Calculated properties

With LDA, we obtain for MgTlO6I(11-20) (P312) (10.4 Å slab) an electron affinity of 7.26 eV. With HSE, we obtain for a Hg atom occupying a Zn lattice site (Hg_Zn) in Ba3Zn2Sn2 (C2/m) (1 out of 8) a density of states within about 0.4 eV of the Fermi level of 0.436 states/eV per atom. Calculations on Fe3Pt2Ni(110) (P4/mmm) (11.2 Å slab) with PET-OMat-S (machine-learned potential) yield a surface energy of 2.16 J/m2. With HSE, we obtain for InSeO3F(100) (P2_1/m) (8.4 Å slab) a mean distance to the nearest neighbour of 1.808 Å, a distance between the film's outermost nuclei of 8.092 Å and a shortest distance between two atoms of 1.667 Å. With r²SCAN, we obtain for brannerite UTi2O6(110) (10.3 Å slab) a surface energy of 0.85 J/m2. With HSE, we obtain for the (100) surface of FeIr2 (C2/m) (14.0 Å film) (remark: not the ground state; doubtful) a work function of 4.80 eV. Calculations on Heusler ScPd2Ga(110) (15.6 Å slab) with SevenNet-l3i5 (machine-learned potential) yield a surface energy of 0.93 J/m2. With GGA-PBEsol, we obtain for Ga3BN2P2(11-20) (P3m1) (5.0 Å slab) an electron affinity of 4.41 eV. Calculations on LaCoIrGe2 (I-4m2) with r²SCAN yield a lattice constant a of 4.111 Å and a lattice constant c of 10.63 Å. With r²SCAN+D3(BJ), we obtain for a Pt atom occupying a Ti lattice site (Pt_Ti) in TiRuO3 (P2_1/m) (1 out of 8) a net spin moment of the cell of 2 μB and a largest spin moment on one atom of 0.817 μB. With rMS-RPBEl, we obtain for Se substituting for N (5-fold site) in Ta4N5 (I4/m) (1 in 20) (remark: doubtful: it includes the strain energy of another functional's geometry) a substitution energy of 3.79 eV. With MACE-MPA-0+D3(BJ) (machine-learned potential), we obtain for HgB2C8N8 (P-3m1) (remark: without LO-TO splitting) a top optical phonon of 2304 cm-1. With r²SCAN+SOC, we obtain for Li substituting for Ga in Sc2ZnGa (P4/mmm) (1 in 8) (remark: doubtful: it includes the strain energy of another functional's geometry) a substitution energy of 1.34 eV. Calculations on Pd5SnP (P4/mmm) with OFR2 yield a density of states within about 0.4 eV of the Fermi level of 0.414 states/eV per atom. With MS0, we obtain for Ge substituting for Al (site 1 of 2) in GaAl4As3Sb2 (I-4m2) (1 in 20) (remark: doubtful: it includes the strain energy of another functional's geometry) a substitution energy of 1.69 eV. Calculations on the (010) surface of Pd13Sn2 (P-1) (11.9 Å film) with r²SCAN yield a density of states within about 0.2 eV of the Fermi level of 0.992 states/eV per atom.